## bare Rh(111), surface Rh atom (bonded to 9 Rh, and to 2 C of the adsorbate; 0.2 Å above the adsorbate-free surface's top heavy atom) beside intact adsorbed Pt(MeCp)Me3, coverage 1.01 per nm²
r²SCAN+rVV10 results
remark: partly dissociated, with a bond stretched by over 18%
shortest Rh-Rh bond distance: 2.63 Å
max. Rh-Rh bond distance: 2.79 Å
d_min(Rh_surf–C_ads): 2.16 Å
maximum bond length r_max(Rh–C_ads): 2.18 Å